Task: estimate the DFT-LDA result for CsBrCl2 [R-3m].
Answer: lowest optical phonon at the zone centre (negative if imaginary) 68.82 cm⁻¹, mean electronic relative permittivity 3.809, long-wavelength refractive index (mean over directions) 1.952 and birefringence (extraordinary less ordinary index) 0.627

Task: estimate the PET-OMat-S (machine-learned potential) result for BiCuO$_{4}$ [Cmmm] ((001) biaxial strain, ε = -0.5%).
Answer: lowest optical phonon at the zone centre (negative if imaginary) 55.43 cm⁻¹

Task: estimate the r2SCAN meta-GGA result for InGa2Al2As5 [I-4m2] (-1.5% uniaxial strain along [110]).
Answer: lowest optical phonon at the zone centre (negative if imaginary) 52.90 cm⁻¹

Q: What does HSE06 hybrid DFT give for Nb$_{2}$IrPt$_{5}$ [I4/mmm] ([100] axis strained uniaxially by -2%)?
A: The lowest optical phonon at the zone centre (negative if imaginary) is 58.55 cm⁻¹.

Task: estimate the DFT (PBEsol) result for Zr$_{3}$PdPt$_{2}$Zn$_{3}$In$_{3}$ [Imm2] (under 5 GPa).
Answer: lowest optical phonon at the zone centre (negative if imaginary) 36.14 cm⁻¹

Q: What does GAM give for Ga6P2AsSb3 [P3m1] (+3.6% uniaxial strain along [0001], other dimensions held)?
A: The lowest optical phonon at the zone centre (negative if imaginary) is 32.86 cm⁻¹.

Q: What does r2SCAN meta-GGA give for Co$_{2}$AlSi$_{2}$ [P$\bar{3}$m1] ((0001) biaxial strain, ε = +3%)?
A: The lowest optical phonon at the zone centre (negative if imaginary) is 195.0 cm⁻¹.

Q: What does SevenNet-l3i5 (machine-learned potential) give for RhCuTe$_{4}$ [P2/m]?
A: The lowest optical phonon at the zone centre (negative if imaginary) is 34.68 cm⁻¹.

Q: What does rVV10 give for Ti$_{2}$WMoS$_{2}$Se$_{6}$ [Pmm2] ((010) biaxial strain, ε = +1%)?
A: The lowest optical phonon at the zone centre (negative if imaginary) is 19.59 cm⁻¹.

Task: estimate the r2SCAN meta-GGA result for CdZn$_{5}$Se$_{3}$Te$_{3}$ [P3m1].
Answer: lowest optical phonon at the zone centre (negative if imaginary) 24.01 cm⁻¹, mean lattice thermal conductivity at 300 K 4.581 W/(m K), lattice thermal conductivity across the c axis at 300 K 5.455 W/(m K) and mean lattice thermal conductivity at 300 K with a single isotope of each element 4.717 W/(m K)

Task: estimate the DFT (PBEsol) result for YRhAuCu [Pmmm].
Answer: lowest optical phonon at the zone centre (negative if imaginary) 103.6 cm⁻¹, electron-phonon coupling constant λ 0.073 and electrons' mean free path at 300 K 54.42 nm

Task: estimate the HSE06 hybrid DFT result for ZnGeN2 [R-3m].
Answer: lowest optical phonon at the zone centre (negative if imaginary) 98.49 cm⁻¹

Q: What does DFT (PBEsol) give for SrCa2AgN [P4/mmm]?
A: The lowest optical phonon at the zone centre (negative if imaginary) is 51.68 cm⁻¹.

Q: What does HSE06+D3(BJ) give for 1T-tantalum disulphide (uniaxially strained by +3.6% along [11$\bar{2}$0], zero transverse strain)?
A: The lowest optical phonon at the zone centre (negative if imaginary) is 230.5 cm⁻¹.

Task: estimate the HISS result for NbNi2Cu [P4/mmm].
Answer: lowest optical phonon at the zone centre (negative if imaginary) -82.83 cm⁻¹

Task: estimate the PET-OMat-S (machine-learned potential) result for B$_{6}$NP$_{5}$ [Pmm2].
Answer: lowest optical phonon at the zone centre (negative if imaginary) 176.3 cm⁻¹